sillimanite (Al2SiO5) (Pnma), (100) surface, ending in 2 O over AlSi, from the bulk band edges; r²SCAN; ionization potential: 9.2 eV
Sr3ZnCoO6 (C2/c), (110) surface, ending in Sr over O, from the bulk band edges; HSE06; ionization potential: 5.0 eV
AuCrS2 (No. 166), (01-15) slab, terminated by half a layer of Au, with S beneath, from the bulk band edges; HSE06; ionization potential: 6.0 eV
YWN3 (No. 15), (110) slab, terminated by half a layer of N, with Y beneath, from the bulk band edges; HSE06; ionization potential: 6.5 eV